When the (100) YNi4Ru surface in Cmmm is calculated with r²SCAN, the work function Φ is 4.18 eV.

When the (012) MnRhB2 surface in P2_1/c is calculated with r²SCAN, the work function Φ is 4.92 eV.

When the (11-26) surface of BaCu2Ga in R-3m is calculated with GGA-PBEsol, the work function Φ is 3.02 eV.

We ran RPBE on the (110) Dy2Ir3Ga9 surface in Cmcm and found that its work function Φ is 4.30 eV.

When the (01-12) Ti2TaC2N surface in P-3m1 is calculated with r²SCAN, the work function Φ is 3.34 eV.

We ran r²SCAN on the (110) TaNiRh surface in I4mm (non-spin-polarized) and found that its work function Φ is 4.70 eV.

When the (210) Zr5AgIn2 surface in I4/mcm is calculated with r²SCAN, the work function Φ is 3.96 eV.

When the (010) BaLaAu3 surface in Cmcm is calculated with r²SCAN, the work function Φ is 3.82 eV.

When the (0001) Rb3Sc8S12 surface in P-3m1 is calculated with r²SCAN, the work function Φ is 1.78 eV.

We ran r²SCAN on the (11-26) Ta4PtZn2 surface in P6_222 and found that its work function Φ is 4.28 eV.

We ran r²SCAN on the (110) Sc5Pd9ZnSn4 surface in I-4 and found that its work function Φ is 3.93 eV.

We ran r²SCAN+rVV10 on the (0001) La4Ir9B2 surface in P-3m1 and found that its work function Φ is 2.92 eV.